reaction Cu(P(CH3)3)Cp(g) → Cu(s) + P(CH3)3(g) + 5/2 C2H2(g) by rev-vdW-DF2 (remark: this method missed its lab check, putting depositions too far uphill) => electronic reaction energy 4.90 eV, reaction free energy with each gas at 1 bar (200 °C) 2.78 eV, reaction free energy with each gas at 1 bar (300 °C) 2.39 eV, reaction free energy with each gas at 1 bar (400 °C) 2.00 eV
amorphous In-Ga-Zn-O (In:Ga:Zn = 1:1:2), O atom (neighbours Zn at 2.00 Å (which has 5 O), Zn at 2.05 Å (4 O), In at 2.10 Å (5 O), In at 2.12 Å (5 O); H at 2.23 Å; 2.23 Å from the defect) at interstitial H (charge -1; as H on metal; nearest metals Ga at 1.6 Å, Zn at 1.9 Å, Zn at 2.3 Å, In at 3.0 Å and Zn at 3.2 Å) by r2SCAN ΔSCF (remark: not checked against measurements; a learned potential made the glass; usually not the lowest form at this charge; includes a lasting rearrangement of the glass; without the cell's charged background, about 0.2 eV higher per unit of positive charge) => core-level O 1s binding-energy shift (relative to its element's mean in the defect-free film) -0.10 eV